Formula  Space group  Case  Functional  Remark  Result
C7H6N2S8  C2, #5  -  rVV10  doubtful: a missing or small moment may come from starting with too little spin, or none  density of electronic states g(E) within roughly 0.4 eV on either side of the Fermi level 0.124 states/eV per atom
TaMoFe4  P-3m1, #164  +1.2% biaxial strain parallel to (0001)  DFT-PBEsol  doubtful  density of electronic states g(E) within roughly 0.4 eV on either side of the Fermi level 1.292 states/eV per atom; spin polarization near EF -1.60 %; max. atomic spin moment ms 1.225 μB; strain energy Es 4.557 meV atom⁻¹; mean in-plane stress σ∥ (positive = tensile) 4.780 GPa
ZrNbHg6  Amm2, #38  -  DFT-r2SCAN  -  density of electronic states g(E) within roughly 0.4 eV on either side of the Fermi level 0.623 states/eV per atom
ordered Zr0.5Ti0.5Te3  P-1, #2  -  rVV10  -  density of electronic states g(E) within roughly 0.4 eV on either side of the Fermi level 0.386 states/eV per atom
ordered PtS1.25Te0.75  Pm, #6  +3% shear deformation between [100] and [010]  r2SCAN+D3(BJ)  -  density of electronic states g(E) within roughly 0.4 eV on either side of the Fermi level 0.240 states/eV per atom; strain energy Es 3.702 meV atom⁻¹; shear stress τ 1.884 GPa
LaPdZn  Pnma, #62  -1% strain applied along the [001] axis  DFT-HSE06  -  density of electronic states g(E) within roughly 0.4 eV on either side of the Fermi level 0.526 states/eV per atom; strain energy Es 0.325 meV atom⁻¹; uniaxial stress (tension positive) -0.394 GPa
Sn3S2Se2Te2  P3m1, #156  ordering with P3m1 symmetry, 0% of pairs unlike  HSE06+D3(BJ)  -  density of electronic states g(E) within roughly 0.4 eV on either side of the Fermi level 0.135 states/eV per atom
Sn2Ta2Se7Te  Pm, #6  -  r2SCAN+D3(BJ)  -  density of electronic states g(E) within roughly 0.4 eV on either side of the Fermi level 0.375 states/eV per atom
Cu4Ge2Se3S3  Pmm2, #25  ordering with Pmm2 symmetry, 56% of pairs unlike  DFT-PBEsol  -  density of electronic states g(E) within roughly 0.4 eV on either side of the Fermi level 0.181 states/eV per atom
La2NiSn  Pnma, #62  -  DFT (LDA)  -  density of electronic states g(E) within roughly 0.4 eV on either side of the Fermi level 0.850 states/eV per atom
MnCoCu2Te4  P-42m  -  DFT-PBEsol  -  density of electronic states g(E) within roughly 0.4 eV on either side of the Fermi level 0.611 states/eV per atom; max. atomic spin moment ms 2.938 μB
C10H8Br2Cl2Bi2Pt  P-1, #2  -  rVV10  -  density of electronic states g(E) within roughly 0.4 eV on either side of the Fermi level 0.179 states/eV per atom
Si9C7  P3m1, #156  P = 2 GPa  rSCAN  -  density of electronic states g(E) within roughly 0.4 eV on either side of the Fermi level 0.190 states/eV per atom
RuBiO3  Pm-3m, #221  -  DFT (LDA)  -  density of electronic states g(E) within roughly 0.4 eV on either side of the Fermi level 0.851 states/eV per atom
Hf5BSn3  P63/mcm, #193  -  DFT-r2SCAN  -  density of electronic states g(E) within roughly 0.4 eV on either side of the Fermi level 0.498 states/eV per atom
AgSnBi  Fddd, #70  -  SG4  -  density of electronic states g(E) within roughly 0.4 eV on either side of the Fermi level 0.414 states/eV per atom
Fe5Co6In  Immm  -  DFT-HSE06  -  density of electronic states g(E) within roughly 0.4 eV on either side of the Fermi level 0.150 states/eV per atom; spin polarization near EF 51.52 %; max. atomic spin moment ms 3.260 μB
Mg2MoSe5  Cmcm, #63  P = 15 GPa  DFT-PBEsol  -  density of electronic states g(E) within roughly 0.4 eV on either side of the Fermi level 0.491 states/eV per atom
LaMnPtGe2  I-4m2  -3% biaxial strain in the (001) plane  mBEEF  -  density of electronic states g(E) within roughly 0.4 eV on either side of the Fermi level 0.438 states/eV per atom; max. atomic spin moment ms 3.848 μB
InAl2NSb2  P3m1  on the lattice of InAl2NAs2  DFT-r2SCAN  -  density of electronic states g(E) within roughly 0.4 eV on either side of the Fermi level 0.311 states/eV per atom
Zr4Ir4FeCoNi2Al4  I-42m, #121  +4.5% biaxial strain in (001), no Poisson relaxation  DFT-PBEsol  -  density of electronic states g(E) within roughly 0.4 eV on either side of the Fermi level 0.583 states/eV per atom; spin polarization near EF 14.69 %; strain energy Es 68.40 meV atom⁻¹; mean in-plane stress σ∥ (positive = tensile) 15.11 GPa
ordered Bi2Se0.5S0.5  P-3m1, #164  -  optPBE-vdW  -  density of electronic states g(E) within roughly 0.4 eV on either side of the Fermi level 0.506 states/eV per atom
W3GaC2  P63/mmc, #194  -0.8% biaxial strain parallel to (0001)  SCAN  -  density of electronic states g(E) within roughly 0.4 eV on either side of the Fermi level 0.589 states/eV per atom
SnSiC4P8  P-43m  -  DFT-r2SCAN  -  density of electronic states g(E) within roughly 0.4 eV on either side of the Fermi level 0.561 states/eV per atom